First-principles data

- CoCu2Al2 (I4mm): HSE06 (remark: doubtful: it includes the strain energy of another functional's geometry) enthalpy of formation -0.21 eV per atom
- Rb2NaMnH6 (P-3m1): PBEsol enthalpy of formation -0.15 eV per atom
- Cu3AgZn2Si2S8 (#5): LDA (remark: doubtful: it includes the strain energy of another functional's geometry) enthalpy of formation -0.61 eV per atom
- MgAg8In2 (#12): MS-PBEl (remark: doubtful: it includes the strain energy of another functional's geometry) enthalpy of formation -0.11 eV per atom
- Ba2AuP (#166): r2SCAN enthalpy of formation -1.05 eV per atom
- ordered CdS0.2Se0.8 (#87): PBEsol enthalpy of formation -0.48 eV per atom
- Zr5AlPb2 (#140): MACE-MPA-0 (machine-learned potential) enthalpy of formation -0.36 eV per atom
- CaPt2Au4 (#139): r2SCAN-L enthalpy of formation -0.39 eV per atom